A surface N atom (bonded to N and 2 Si; 1.9 Å below the adsorbate-free surface's top heavy atom) beside adsorbed atomic O on bare β-Si3N4(0001) (coverage 0.67 per nm²) was studied in r²SCAN on r²SCAN+rVV10 geometries (remark: the surface is metastable, as it has a lower form; a bond of the surface opens), where its atoms-in-molecules (AIM) charge on N in the ground state equals -1.49 e and its Bader atomic charge q(N) in the core-hole final state, hole charge counted equals -1.20 e.